Calculated properties

GaF₃(011̄2) with an extra GaF₃ formula unit, added Ga atom (originally bonded to 6 F) carrying 1 hfac (the surface has 1 F fewer), periodic surface cell, 2.01 nm² in area
functional: r2SCAN+rVV10
net Bader charge on the Ga atom: 2.13 e
total ligand charge by Bader partitioning: -0.62 e
outward displacement of the Ga atom: 0.92 angstrom
shortest Ga-surface bond distance, d_min: 1.87 angstrom
remaining surface coordination of the Ga atom, ligands excluded: 2

fluorinated β-Ga2O3(010), with 11.6 F per nm², top Ga atom (originally bonded to 3 F and 2 O) carrying 1 THF, 1.37 nm² cell
functional: r2SCAN+rVV10
remark: the surface is metastable, as it has a lower form
net Bader charge on the Ga atom: 2.11 e
total ligand charge by Bader partitioning: 0.15 e
outward displacement of the Ga atom: 0.16 angstrom
shortest Ga-surface bond distance, d_min: 1.89 angstrom
remaining surface coordination of the Ga atom, ligands excluded: 5

InN, Ga_In
functional: DFT (r2SCAN)
Bader charge of the Ga atom in charge state 0: 1.65 e

ceria (CeO₂) (space group Fm3̄m, #225), Ga_Ce
functional: DFT (r2SCAN)
Bader charge of the Ga atom in charge state +3: 1.98 e
Bader charge of the Ga atom in charge state +2: 1.98 e
Bader charge of the Ga atom in charge state +1: 1.99 e
Bader charge of the Ga atom in charge state -1: 1.95 e

cristobalite-like GeSe2 (space group I-42d), Ga on Ge's site
functional: r2SCAN+rVV10
Bader charge of the Ga atom in charge state +1: 1.03 e
Bader charge of the Ga atom in charge state -1: 1.06 e

rutile (TiO₂), Ga_Ti
functional: DFT (r2SCAN)
Bader charge of the Ga atom in charge state +1: 2.06 e
Bader charge of the Ga atom in charge state -1: 2.06 e

clean InN(0001) surface with indium adatoms in a (2×2) arrangement, neutral Ga atom on In's site, slab model with a 1.30 nm² lateral cell
functional: r2SCAN+rVV10
remark: its electronic state is in doubt
Bader charge of the Ga atom (in an adatom's place): -0.05 e
Bader charge of the Ga atom (in the top atomic layer (a threefold site)): 1.54 e
Bader charge of the Ga atom (in the third atomic layer): 1.66 e

cubic Sc₂O₃ (space group Ia3̄, #206), Ga_Sc, substitutional site 8a, coordination number 6 with O ligands, mean bond length at the site 2.12 Å
functional: DFT (r2SCAN)
Bader charge of the Ga atom in charge state 0: 2.00 e
Bader charge of the Ga atom in charge state -2: 0.78 e